Computed values

formula & space group & case & theory & E$_{form}$ at the VBM (q = +3) [eV] & E$_{form}$ at the VBM (q = +2) [eV] & E$_{form}$ at the VBM (q = 0) [eV] & E$_{form}$ at the VBM (q = -1) [eV] \\
\hline
CaH$_2$P$_2$O$_7$ & #15 & substitutional N on the O site (N$_{\mathrm{O}}$), lattice site 4e (0, 0.53, 0.25), growth environment where the defect forms most readily & r2SCAN with HSE06 band edges & 0.40 & 1.21 & 3.48 & 6.21 \\